{"compound": "AlN", "system": "Pd-on-Al substitution", "method": "r2SCAN with HSE06 band edges", "remark": "less sure for a partly filled d or f shell; an unsure finite-size correction; the host's gap may be too narrow", "transition level ε(-2/-3) measured from the VBM [eV]": 4.44, "transition level ε(-2/-3) measured down from the CBM [eV]": 1.16}